DFT results

Calculations on a Mn_{Ga}-Be_{Ga} pair in wurtzite gallium nitride (in its lowest form at each charge) with HSE (remark: not checked against measurements) yield a minimum principal component of the elastic dipole tensor for q = 0 (positive = expansive) of -12.4 eV, an intermediate principal elastic dipole component, charge 0 (sign convention: positive = expansive) of -10.1 eV and a largest principal value of the elastic dipole tensor in charge state 0 (positive for lattice expansion) of -5.7 eV.

Calculations on vanadium at the silicon position complexed with scandium at the silicon position in 4H-silicon carbide [P63mc, no. 186] (in its lowest form at each charge) with HSEsol (remark: not checked against measurements) yield a P_min (q = -1, E_F at VBM), lowest principal value of the elastic dipole tensor P_ij (P > 0 for expansion) of 16.9 eV, an elastic dipole tensor, middle principal component, q = -1, E_F at VBM, positive if the defect expands the lattice of 18.2 eV and a maximum principal elastic dipole, charge -1, E_F − E_VBM = 0 (positive for expansion) of 22.6 eV.